Calculated properties

DFT (r2SCAN) gives the Si-F complex (substitutional Si and off-center substitutional F on two Mo sites) in Mo [Im3̄m] (108-site supercell, 2.65 Å apart, on lattice sites 2.73 Å apart, sharing no host neighbours, F beside 4 Mo) a shortest F-Mo interatomic distance of 2.18 angstrom and an offset Δr(F) from the lattice site of 1.06 angstrom.